First-principles data

FrLiZnTe2 (I-4m2)
functional: r2SCAN+rVV10
conduction-band density-of-states effective mass: 0.19 mₑ
effective density of states in the conduction band at 300 K: 2.1e+18 cm⁻³
energy distance from the lowest conduction band to the next: 1.11 eV
effective hole mass: 0.83 mₑ
effective hole mass for density of states calculations: 2.0 mₑ
effective density of states in the valence band at 300 K: 7.3e+19 cm⁻³

monoclinic cesium sodium cerium oxide Cs2Na2CeO4 (No. 12)
functional: r2SCAN
conduction-band density-of-states effective mass: 21 mₑ
effective density of states in the conduction band at 300 K: 2.3e+21 cm⁻³
energy distance from the lowest conduction band to the next: 0.05 eV
effective hole mass: 8.3 mₑ
effective hole mass for density of states calculations: 14 mₑ
effective density of states in the valence band at 300 K: 1.3e+21 cm⁻³